hybrid DFT (HSE06) gives ZnPb3S2Se2 (Pmm2) a calculated smallest direct gap of 0.631 eV.
GLLB-SC predicts that GeSi3 (R3m) (+1.6% biaxial strain in the (0001) plane) has a calculated smallest direct gap of 1.283 eV.
RS-DDH gives Mg2HgZn2Te5 (R3m) a calculated smallest direct gap of 1.501 eV.
mBJ predicts that CuAgIn2S2Se2 (P1) has a calculated smallest direct gap of 0.712 eV.
M11 predicts that CsK3Cl4 (Cmmm) (+4.5% biaxial strain in the (010) plane, other dimensions held) has a calculated smallest direct gap of 10.27 eV.
hybrid DFT (HSE06) gives NaLiS (F-43m) a calculated smallest direct gap of 4.165 eV.
r2SCAN0 gives Sc5In3N8 (R-3m) a calculated smallest direct gap of 4.020 eV.
PBEsol0 gives Mg5ZnO6 (P-6m2) (at 4 GPa) a calculated smallest direct gap of 5.374 eV.